compound  symmetry  system  theory  result
Nb3WCr8  P3m1  -  OFR2  mean density of states in a window of roughly ±0.4 eV centred on E_F 1.177 states/eV per atom
W8Mo  I4/mmm  -  rev-vdW-DF2  mean density of states in a window of roughly ±0.4 eV centred on E_F 0.522 states/eV per atom
La2Rh4NiAs3  C222  Pb atom occupying an As lattice site (4-fold site), 1 of 9 replaced  mBEEF  mean density of states in a window of roughly ±0.4 eV centred on E_F 0.659 states/eV per atom; spin polarization near the Fermi level -13.47 %; total magnetic moment per cell 2.659 Bohr magnetons; largest local magnetic moment (spin contribution) 0.854 Bohr magnetons
La2Pd4Al3Si  P-4m2  neutral Pd vacancy (site 1 of 3), 30-atom supercell  r²SCAN  mean density of states in a window of roughly ±0.4 eV centred on E_F 0.548 states/eV per atom